DFT results

bare Mo(110) versus 4H-SiC(0001), with one H on each top Si atom, initial uptake of MoO2Cl2 after the inhibitor aniline (100 Pa; a full layer wherever it stays), precursor at 10 Pa | transition-state theory on rev-vdW-DF2//r2SCAN+rVV10 (no better than guessing on published processes) (remark: this method missed its lab check on sticking probabilities; first steps on ideal surfaces, not a film's selectivity; the limits are for a further step that takes 1 s or no time; this approach missed its lab check on selectivity; uptake on Mo(110) may be too high) | lower limit of log10 of the uptake rate on Mo(110) over that on H-terminated SiC (250 °C): 1.7 | lower limit of log10 of the uptake rate on Mo(110) over that on H-terminated SiC (400 °C): 1.1 | lower limit of log10 of the uptake rate on Mo(110) over that on H-terminated SiC (550 °C): 0.8 | upper limit of log10 of the uptake rate on Mo(110) over that on H-terminated SiC (250 °C): 11.7 | upper limit of log10 of the uptake rate on Mo(110) over that on H-terminated SiC (400 °C): 10.8 | upper limit of log10 of the uptake rate on Mo(110) over that on H-terminated SiC (550 °C): 11.1